Task: estimate the r2SCAN result for a neutral vacancy on the oxygen sublattice (4-fold site) in CdZnGeO$_{4}$ in Cmcm (28-atom cell).
Answer: maximum change in position of a host atom 0.440 angstrom